{"compound": "Mg3PdZn", "space_group": "C2/m", "method": "r2SCAN", "Pd-site Vzz [×10²¹ V/m²]": -1.13, "quadrupole asymmetry parameter for palladium": 0.58, "abs(CQ) for Pd [MHz]": 18.0, "highest NQR transition frequency for Pd [MHz]": 5.11, "Zn-site Vzz [×10²¹ V/m²]": 1.25, "quadrupole asymmetry parameter for zinc": 0.78}
{"compound": "LaFeCo3B", "space_group": "P6/mmm", "method": "r2SCAN", "Fe-site Vzz [×10²¹ V/m²]": -9.11, "quadrupole asymmetry parameter for iron": 0.00, "Co-site Vzz [×10²¹ V/m²]": 1.87, "quadrupole asymmetry parameter for cobalt": 0.74, "abs(CQ) for Co [MHz]": 19.0, "highest NQR transition frequency for Co [MHz]": 3.82}
{"compound": "Pb2ZrTiO6", "space_group": "Cc", "method": "r2SCAN", "average QTAIM atomic volume of Pb [Å3]": 20.4, "average QTAIM atomic volume of Zr [Å3]": 10.0, "average QTAIM atomic volume of Ti [Å3]": 7.2, "average QTAIM atomic volume of O [Å3]": 13.1}
{"compound": "Cs3Y3PuSe8", "space_group": "R-3m", "method": "r²SCAN+rVV10", "average Bader charge of Cs [e]": 0.79, "average Bader charge of Y [e]": 1.97, "average Bader charge of Pu [e]": 1.84, "average Bader charge of Se [e]": -1.27}